Computed values

first transition state in the aqueous cleavage of the Si-H bond of Si(GeH3)3-H (a cluster model of SiGe) by water (helped by NH3), 3 further explicit waters, etchant at 1 mol/L, associative path; at this point: Si-O forms and H transfer; B3LYP-D4/C-PCM; Si-H distance (bond to the leaving group): 1.484 Å; magnitude of the imaginary frequency: 142 cm-1; Si-O distance (forming bond): 2.339 Å; angle between the forming bond and the bond to the leaving group: 80 degrees
bare WC(0001), ending in W, ordered monolayer of the carboxylic acid C11H5F17O2 (R-COOH → RCOO* + ½ H2, R = 1H,1H,2H,2H-perfluorodecyl); r²SCAN+rVV10 on rev-vdW-DF2 geometries (remark: this kind of calculation missed its lab check; at one density or more, a carboxylate has bent over, and binds through its carbon too); packing density with the lowest energy per molecule (out of 2.28, 2.73 and 3.42): 2.73 molecules/nm²
α-PbO2-type TiO2 with 2 W for Ti and 1 Ti vacancy in 16 formula units, lowest-energy configuration found, zero stress; DFT (LDA) (remark: the same calculation in r2SCAN+rVV10 missed its lab check; these methods wrongly put other TiO2 phases below rutile; the α-PbO2-type cell's phonons weren't tested); energy relative to the rutile phase: 3.1 meV per formula unit
clean monoclinic ZrO₂(-111), ordered monolayer of the amine C6H7N (R-NH2 → RNH2*, R = phenyl), molecules packed at 4.51 per nm², 2 to a cell; rev-vdW-DF2 (remark: this kind of calculation missed its lab check); monolayer thickness (from the uncoated surface's top atom to the molecules', not counting H): 4.9 Å
protonolysis reaction W(NH₂)₂Br₃(g) + NH₃(g) → W(NH₂)₃Br₂(g) + HBr(g); ωB97X-D3(BJ); reaction entropy at 298 K and 1 bar: -3.8 J/(mol K); zero-point contribution to the reaction enthalpy: -8.5 kJ/mol
initially bare α-Al2O3(1-102), after replacing 6.6 O per nm² by 2 Cl each, 1.22 nm² cell; RPBE//r²SCAN+rVV10 (remark: a rebuilt layer, which a real surface needn't reach); shift of the vacuum level from the unmodified surface (against the potential deep in the slab): 2.31 eV
tantalum monophosphide (I4₁md, tetragonal), freestanding 0.57-nm-thick (001)-oriented thin film, 4-atomic-layer slab, asymmetric termination, ordered O adsorption on the Ta-terminated top side at a coverage of 9 × 10¹⁴ atoms/cm²; DFT (r2SCAN); density of states at the Fermi level (per atom of the conductor): 0.284 states/(eV atom)
V_Si near the HfO₂/Si(001) interface, 8.5 Å into the Si from interface 2, the lower (001) face of Si against HfO2, at a site bonded to 4 Si; DFT (r2SCAN) (remark: one site in one model; a nearby site is lower; a lower state of another sort isn't counted; the same calculation in HSE06 missed its lab check); transition level above valence band of Si (+1/0): 0.03 eV
amorphous phase of Ga₂O₃, reaction Ga-O + H2 → Ga-H + H-O of one molecule with one Ga-O bond, precursor complex for attack at the Ga of one GaO5 unit, on a typical 1.84 Å bond whose leaving O is shared by 3 Ga at 99° and 129° to it; r²SCAN+rVV10 (remark: a learned potential made the glass); distance from the attacked Ga to the leaving O: 1.85 Å; distance from the attacked Ga to the molecule's attacking H: 3.07 Å; distance from the molecule's attacking H to the transferred H: 0.75 Å; distance from the leaving O to the transferred H: 2.89 Å
nitrogen-doped polar orthorhombic ZrO₂ (space group Pca2_1), N on 3.12% of anion sites, compensating V_O on 1.56% of O sites, (111) film at +2% biaxial strain, Zr32O61N2 cell, lowest unconstrained path found for polarization reversal in 32 formula units; HSE06 on r²SCAN+rVV10 geometries (remark: not checked against measurements; its saddle is one of uniform reversal); switching barrier: 17.8 meV per formula unit
polar o-phase (Pca21) Hf₀.₅Zr₀.₅O₂ (011) film with 8 layers of metal ions and vacuum on both sides, Ps along c, interleaved Hf and Zr atomic layers, each surface carrying 3 H₂O and the positive one donating 1 H⁺ to the negative one, counts per 37 Å² cell; r²SCAN+rVV10 (remark: not checked against measurements); surface energy (mean of both faces, relative to the crystal and free H2O at 0 K): -0.1 J/m²; energy relative to the bulk monoclinic (P21/c) phase and free H2O at 0 K: 5.7 meV per cation
InAlP₂ (P-4m2, tetragonal), Wᵢ center; DFT (r2SCAN) (remark: the spin is unsure; a lower state may be missing); local moment on the W atom (charge +3, in its PAW sphere): 1.62 μB; local moment on the W atom (charge +2, in its PAW sphere): 1.42 μB; local moment on the W atom (charge +1, in its PAW sphere): 0.70 μB
cobalt metal (P6₃/mmc, hexagonal), freestanding 1.1-nm-thick (11-20)-oriented thin film, 9-layer slab at 300 K, current in the [1-100] direction; RPBE on rescaled PBEsol geometries (remark: not checked against measurements; a lower magnetic state may have been missed); ballistic conductance per width (Fermi level shifted by -0.2 eV): 11.8 G₀/nm; ballistic conductance per width (Fermi level shifted by -0.1 eV): 11.4 G₀/nm; ballistic conductance per width (Fermi level shifted by +0.1 eV): 11.3 G₀/nm; ballistic conductance per width (Fermi level shifted by +0.2 eV): 11.7 G₀/nm
β-Si₃N₄(0001) surface with 6.0 NH₂ and 6.0 NH groups per nm², Zr atom (in C9H24N3Zr; bonded to 3 N, and to 2 N of the surface) of the adsorbed product of the step N-H* + Zr(NEtMe)4 → N-Zr(NEtMe)3* + HNEtMe, surface coverage 0.67 nm⁻²; HSE06 ΔSCF on r²SCAN+rVV10 geometries (remark: its lab check passed, but had no case like this; its calibration, in a metal, may not carry over; the product may have lower forms; less sure for a transition metal in a compound); core-level Zr 3d5/2 binding energy (from the vacuum level of the adsorbate-free surface, calibrated to one measured line): 184.30 eV
interstitial Si near the interface of HfO2/SiO2 on Si(001), 1.7 Å into the amorphous SiO2 from interface 2, the first interface of SiO2 with HfO2, bonded to 2 O at charge +2, bonded to 3 O + 1 Si at charge 0; TASK (remark: one site in one model; includes a wider rearrangement of the stack; the defect moves or rebonds away from this site; not converged with the cell's size; the same calculation in HSE06 missed its lab check); effective correlation energy U (charge +1): -0.71 eV
N_O in an amorphous-SiO₂ stack between TaN(001) electrodes carrying 4.0×10¹⁴ additional O per cm², in a-SiO₂, 9.5 Å from the outermost atomic plane of the electrode at interface 1, coordinated by 2 Si, 8.0×10¹³ cm⁻²; hybrid DFT (HSE06) (remark: one site in one model; a level is partly filled, so the charge isn't a whole one); number of Bader electrons that the electrode gains from the defect: -0.38; Bader charge of the N atom: -2.25 e
product complex of the gas-phase protolysis Sc(MeCp)3 + HI → Sc(MeCp)2I + MeCpH, singlet; MeCpH: 1-methylcyclopentadiene; ωB97X-D3(BJ); Sc-C distance (bond that the reaction breaks): 2.92 Å; Sc-C Mayer bond order (bond that the reaction breaks): 0.31; H-I distance (bond that the reaction breaks): 4.39 Å; H-I Mayer bond order (bond that the reaction breaks): 0.00; Sc-I distance (bond that the reaction forms): 2.78 Å; Sc-I Mayer bond order (bond that the reaction forms): 0.90
Ta(NMe2)5 adsorbed on Ge(100)-(2×1), with one H on each dimer atom, coverage 0.78 per nm², reacted: TaC10H31N5 (with H from the surface, on Ge); r²SCAN+rVV10 (remark: not checked against measurements; other products may be lower); reactive adsorption energy from the gas (negative if exothermic): -1.17 eV
hydroxylated rutile SnO2(110), with 4.7 terminal OH and 4.7 bridging OH per nm², reaction O-In(acac)2* + H2O → O-In(OH)(acac)* + Hacac (co-reactant's ligand exchange; following O-H* + In(acac)3 → O-In(acac)2* + Hacac; the grafted In is bonded to one O and one OH of the surface), 1.29 nm² cell; RPBE//r²SCAN+rVV10 (remark: not checked against measurements; sensitive to the slab's thickness); adsorption energy before reaction (negative if bound): -0.27 eV; reaction energy (from the separated reactants to the separated products, at the best site found): -0.30 eV
NiCp(NO) adsorbed on Ni-terminated δ-Ni2Si(100) (axes b < a < c) precovered with 22.9 Ni per nm², slab cell with a surface area of 1.05 nm²; rev-vdW-DF2; shortest bond from adsorbate Ni to surface Ni: 2.40 Å; shortest bond from adsorbate C to surface Ni: 2.01 Å; shortest bond from adsorbate N to surface Ni: 1.82 Å; longest C-C bond length within the adsorbate: 1.47 Å; longest Ni-C bond length within the adsorbate: 2.06 Å; Ni-N bond length within the adsorbate: 1.86 Å
diamond cubic elemental silicon (Fd-3m, cubic), Alᵢ center, q = +2, S = 1/2, n_def = 1 × 10²⁰ cm⁻³, no scattering by free electrons or holes; HSE06 (partly with r²SCAN force constants) + T-matrix and Boltzmann transport (remark: the same calculation in r2SCAN missed its lab check on dopants that give free carriers; leaves out scattering by the defect's spin or reorientation); lattice thermal conductivity at 200 K: 186 W/(m K); lattice thermal conductivity at 400 K: 85.6 W/(m K); lattice thermal conductivity at 600 K: 57.0 W/(m K)
a shorted capacitor of polar (Pca21) ZrO2 (001) between Mo(110) electrodes, 8 cation planes thick, bcc Mo strained to fit the film, abrupt single-domain model, polarization counted from cubic fluorite, with 1/2 O added and 1/2 H added for each outermost cation at its top interface, polarized away from the top interface; LDA on r²SCAN+rVV10 geometries (remark: not checked against measurements); shift of the top interface's electron barrier from the stoichiometric interface's: -0.16 eV
SiH₃N(CH₃)₂(ads) → N(CH₃)₂(ads) + SiH₃(ads) on Si-terminated TiSi₂(111) (C54 phase) precovered with 10.3×10¹⁴ Cl atoms/cm², slab cell with a surface area of 1.36 nm²; harmonic transition-state theory on RPBE//rev-vdW-DF2 (remark: the surface itself rearranges; the layer rearranges into a lower form than its reference; it may split as it lands; the layer has a lower arrangement that the search missed; the barrier may be too high, as the path starts above the reactants' lowest state; counts from the reactant's rearranged layer; the top may be too high, as its layer is in a higher form than the reactant's; may include a further rebuilding of the surface; DFT didn't follow the whole path; may be too fast, as any rise to the separated fragments isn't counted; the reactant is unbound in this method, so this means little); log10 of the forward rate constant in s⁻¹ (200 °C): -26.1; log10 of the forward rate constant in s⁻¹ (300 °C): -19.7; log10 of the forward rate constant in s⁻¹ (400 °C): -15.3
amorphous Ga-Zn mixed oxide with a molar Ga-to-Zn ratio of 1:2, O atom (neighbours Ga at 1.84 Å (which has 4 O), Zn at 1.89 Å (4 O), Zn at 1.92 Å (4 O); H at 2.26 Å; 2.26 Å from the defect) at interstitial H (charge -1; as H on metal; nearest metals Ga at 1.5 Å, Ga at 2.6 Å, Zn at 2.9 Å, Zn at 3.0 Å and Ga at 3.1 Å); HSE06 ΔSCF on r²SCAN geometries (remark: not checked against measurements; a learned potential made the glass; usually not the lowest form at this charge; includes a lasting rearrangement of the glass; without the cell's charged background, about 0.2 eV higher per unit of positive charge); core-level O 1s binding-energy shift (relative to its element's mean in the defect-free film): -0.48 eV
bare Ti(0001), Co atom (in C6H5CoO; bonded to 6 C, and to 3 Ti of the surface) of the adsorbed product of the step CoCp(CO)2 → Co(C5H5)(CO)* + CO*, coverage 0.84 per nm²; r²SCAN on r²SCAN+rVV10 geometries (remark: the product may have lower forms); Bader charge of Co (ground state): -0.18 e; Bader charge of Co (with the core hole, counting its charge): -0.13 e; adsorbate's gain of Bader electrons with the core hole (which overstates the charge transfer): 0.87
Al₃Hf (I4/mmm, tetragonal), Nᵢ-Vac_{Al}, vacancy on the 4d Al site, in a hole beside the vacant site, D022 structure; RPBE + defect scattering theory (remark: not checked against measurements); residual resistivity in the dilute limit (averaged over directions): 26.0 μΩ cm per at.%
zircon-type hafnium orthosilicate, Al_{Si}-Ti_{Hf}, charge +1, spin 1, about C1 symmetry, nucleus: Si with 4 O at 1.60 to 1.65 Å, 3.47 Å from the atom with the most spin; hybrid DFT (HSE06) (remark: the isotropic part lacks core polarization); principal ²⁹Si hyperfine value (smallest in size): 6.98 MHz; principal ²⁹Si hyperfine value (middle in size): 7.19 MHz; principal ²⁹Si hyperfine value (largest in size): 7.92 MHz
Al–F bond cleavage in surface-bound Al(N(CH₃)₂)3F, giving adsorbed Al(N(CH₃)₂)3 and adsorbed F, on Al-terminated D023 ZrAl₃(110); harmonic transition-state theory on RPBE//rev-vdW-DF2; log10 of the forward rate constant in s⁻¹ (200 °C): 10.4; log10 of the forward rate constant in s⁻¹ (300 °C): 11.0; log10 of the forward rate constant in s⁻¹ (400 °C): 11.5; log10 of the backward rate constant in s⁻¹ (300 °C, per site at unit coverages): 6.4
reaction ScCp3* → ScCp2* + (Cp)* on Al/Sc-terminated Al3Sc(111) precovered with 10.3 Sc per nm², slab cell with a surface area of 2.03 nm²; harmonic transition-state theory on r²SCAN+rVV10//rev-vdW-DF2 (remark: the same calculation in rev-vdW-DF2 missed its lab check on clean surfaces' barriers; may include the slab's own magnetism; an adsorbed state may be short-lived; it may split as it lands; the program warned about an electronic state; only an estimate, as no saddle converged; may be too fast, as any rise to the separated fragments isn't counted); log10 of the forward rate constant in s⁻¹ (200 °C): 7.6; log10 of the forward rate constant in s⁻¹ (300 °C): 8.6; log10 of the forward rate constant in s⁻¹ (400 °C): 9.3
Ta substituting for Cu at the coincidence interface of Al-terminated θ-CuAl2(001) with O-terminated α-quartz SiO2(0001), substituting on the most open Cu site, one solute atom per 1.08 nm², matched at 3:5 surface cells, rotated by 15°, SiO2 strained by 3.5% and -0.4%; DFT (r2SCAN) (remark: not checked against measurements; an idealized interface, with no sites tried inside the SiO2; the partner has distorted); segregation energy from a substitutional site in bulk CuAl2 (negative if bound): -1.31 eV
c-boron nitride, Si_{B}-Vac_{N}, charge 0, spin 1, about C3v symmetry, nucleus: Si with 3 N at 1.85 Å and 3 B at 2.18 Å, part of the defect and with the most spin; r²SCAN on HSE06 geometries (remark: the isotropic part lacks core polarization); isotropic ²⁹Si hyperfine coupling a: 46.8 MHz; axial ²⁹Si hyperfine coupling b (A∥ = a + 2b): 13.4 MHz
the reaction SiClN(CH3)2* → N(CH3)2* + SiCl* on Si-terminated HfSi(210) (axes b < c < a); optB88-vdW//rev-vdW-DF2 (remark: the same calculation in rev-vdW-DF2 missed its lab check); activation barrier from the adsorbed reactant: 0.85 eV